DFT results

| Formula | System | Functional | Remark | Lowest-formation-energy charge state at the VBM of orthorhombic Hf0.5Zr0.5O2 [e] |
|---|---|---|---|---|
| O vacancy near the interface of orthorhombic Hf0.5Zr0.5O2(100) on amorphous SiO2 | distance to interface 2 = 0.7 Å, in a-SiO2, nearest neighbors 1 × Hf, 1 × Si | r²SCAN | one site in one model; shallow levels aren't counted; includes a wider rearrangement of the stack; probably a metastable form | 2 |